DFT results

hydroxylated monoclinic ZrO2(-111) surface (4.5 bridging OH/nm²), surface Zr atom (bonded to 6 O, and to N of the adsorbate; 1.5 Å below the adsorbate-free surface's top heavy atom) beside intact adsorbed SiH2(NEt2)2, coverage 0.75 per nm² by r2SCAN ΔSCF on r2SCAN+rVV10 geometries (remark: its lab check passed, but had no case like this; a bond of the surface opens; less sure for a transition metal in a compound) -> ΔBE(Zr 3d5/2) vs. the substrate peak -0.20 eV, initial-state Zr 3d5/2 chemical shift referenced to the substrate signal -0.21 eV, final-state contribution to the Zr 3d5/2 core-level shift relative to the substrate peak 0.01 eV
clean Ir(111), Zr atom (bonded to 4 N, and to 2 Ir of the surface) of intact adsorbed Zr(NEtMe)4, coverage 0.63 per nm² by r2SCAN ΔSCF on r2SCAN+rVV10 geometries (remark: not checked against measurements; less sure for a transition metal in a compound) -> core-level Zr 3d5/2 binding-energy shift (relative to Zr bonded to 4 N in gaseous Zr(NEtMe)4, after adding the adsorbate-free surface's work function) 0.56 eV, initial-state part of the Zr 3d5/2 shift (relative to Zr bonded to 4 N in gaseous Zr(NEtMe)4, after adding the adsorbate-free surface's work function) 2.62 eV, final-state (screening) part of the Zr 3d5/2 shift (relative to Zr bonded to 4 N in gaseous Zr(NEtMe)4, after adding the adsorbate-free surface's work function) -2.06 eV